DFT results

Q: What does r2SCAN+rVV10 give for initially bare α-MoO3(010) with 0.8 × 10¹⁴ O atoms/cm² each replaced by 2 F (1.29 nm² surface cell) (remark: from a provisional projection; the slab may be too thin)?
A: The average ICOHP between added F and its bonded Mo neighbors (2 in all, at least one more than 0.6 Å above it) is -2.62 eV and the bond order (ICOBI) averaged over the bonds from added F to its Mo neighbours (2 bonded, one or more over 0.6 Å higher than the F) is 0.28.